Calculated properties

## tetragonal K₄TlBr₅ (I4/m, no. 87)
r2SCAN+rVV10 results
average electron effective mass: 0.57 m_0

## monoclinic C₁₀H₈Cu₂N₈ (P2₁/c, no. 14)
r2SCAN+rVV10 results
average electron effective mass: 2.80 m_0

## triclinic RbNa₂MnCl₆ (P1, no. 1)
r2SCAN+U+rVV10 results
average electron effective mass: 12.00 m_0

## Li2AgCl3 (Fdd2)
DFT (r2SCAN) results
average electron effective mass: 0.50 m_0

## M-antimony(III) oxyfluoride
r2SCAN+rVV10 results
average electron effective mass: 0.79 m_0

## monoclinic Na₂LiBr₃ (C2/m, no. 12)
r2SCAN+rVV10 results
average electron effective mass: 0.34 m_0

## monoclinic Rb₃NpCl₇ (Cm, no. 8)
r2SCAN+rVV10 results
average electron effective mass: 47.00 m_0

## triclinic Na₂LiNi₃O₆ (P-1, no. 2)
r2SCAN+U results
average electron effective mass: 2.20 m_0